Simulation summary

* ZnCr₄Mo in F4̄3m, #216: PBEsol (remark: without LO-TO splitting) maximum zone-center phonon frequency (no LO-TO splitting) 420 1/cm
* GaCdCuIr in I4̄m2, #119: PET-MAD-S 1.6 (machine-learned potential) bulk elastic modulus 155 GPa